DFT results

According to vdW-DF-cx, the vanadium gallium silicide V$_6$GaSi [Pm-3] (+3% biaxial strain in the (001) plane) has a density of states within about 0.2 eV of the Fermi level of 1.499 states/eV per atom and a largest spin moment on one atom of 0.002 μB.